First-principles data

With r²SCAN, we obtain for TaIrSn (space group F4̄3m, No. 216) a bulk modulus of 198 GPa.
Calculations on Pt₈Al (space group Cmmm, No. 65) with r²SCAN yield a bulk modulus of 259 GPa.
Calculations on Hf₂Te₁₃ (space group C2/m, No. 12) with r2SCAN+D4 yield a bulk modulus of 20 GPa.
With GGA-PBEsol, we obtain for K₂Ni₃O₇ (space group P1̄, No. 2) a bulk modulus of 80 GPa.
Calculations on K₂PtP₂ (space group Cmcm, No. 63) with r2SCAN+rVV10 yield a bulk modulus of 28 GPa.
With r²SCAN, we obtain for Mn₃Bi₂S₂ (space group I2₁3, No. 199) a bulk modulus of 41 GPa.
With r²SCAN, we obtain for Bi₂Re₃O₁₂ (space group P3̄m1, No. 164) a bulk modulus of 80 GPa.
With GGA-PBEsol, we obtain for CaIrSi (space group Pnma, No. 62) a bulk modulus of 126 GPa.